First-principles data

Formula & Symmetry & Functional & Bulk modulus [GPa] \\
\hline
In3Ga2AlAs6 & Pmm2 & PBEsol & 62 \\
GaLiSe2 & I-42d & LDA & 43 \\
Al6O12Te & R-3 & PBEsol & 221 \\
CuAsTe & Pmn21 & PBEsol & 80 \\